{"compound": "NaScS2O8", "space_group": "P-3m1", "method": "HSE06", "calculated band gap [eV]": 6.06}
{"compound": "CuSbS", "space_group": "Pnma, No. 62", "method": "PBEsol", "volume [Å³/atom]": 21.8}
{"compound": "TaRuNiAl", "space_group": "F-43m", "method": "r²SCAN", "density [g/cm³]": 10.91, "mean distance to the nearest neighbour [Å]": 2.629, "lattice constant a [Å]": 6.072, "mean distance from the Ta site to its 8 nearest neighbours [Å]": 2.629}
{"compound": "ordered Y3Zn0.5Hg1.5In", "space_group": "I4mm, No. 107", "method": "r2SCAN+SOC", "density of states within about 0.4 eV of the Fermi level [states/eV per atom]": 0.690, "energy of mixing from Y3Zn2In and Y3Hg2In in the P4/mmm structure [meV/atom]": 4.546}
{"compound": "TaWS3Te", "space_group": "P3m1, No. 156", "method": "HSE06+D3(BJ)", "volume [Å³/atom]": 18.9}
{"compound": "ScPt2Cu", "space_group": "I4/mmm, No. 139", "method": "vdW-DF3-opt2", "density of states within about 0.2 eV of the Fermi level [states/eV per atom]": 0.342, "mean Fermi velocity [10⁵ m/s]": 6.235}
{"compound": "Ti2PdPtZn2In2", "space_group": "P-4m2, No. 115", "method": "r2SCAN+rVV10", "energy of formation [eV/atom]": -0.44}
{"compound": "CaZn2Al2", "space_group": "P4/mmm, No. 123", "method": "MACE-MPA-0 (machine-learned potential)", "lowest optical phonon at the zone centre (negative if imaginary) [cm⁻¹]": 106.8}